Simulation summary

Task: estimate the RPBE ΔSCF on r²SCAN+rVV10 geometries result for a surface Rh atom (bonded to 9 Rh, and to Cl of the adsorbate; level with the adsorbate-free surface's top heavy atom; one of 3 alike) beside the adsorbed product of the step MoO2Cl2 → MoO2Cl* + Cl* on bare Rh(111) surface (at a coverage of 1.01/nm²) (remark: its lab check passed, but had no case like this; the product may have lower forms).
Answer: binding energy of the Rh 3d5/2 photoemission line (zero at the Fermi level, calibrated using one measured line) 306.88 eV and Rh 3d5/2 chemical shift referenced to the substrate's own Rh 3d5/2 line -0.34 eV